DFT results

## tetragonal AgCuIn₂S₄ [I4̄2m], Mg incorporated on the Cu sublattice
HSE results
remark: further charges may be stable
(+1/0) CTL above the VBM: 1.07 eV
(+1/0) CTL below the CBM: 0.01 eV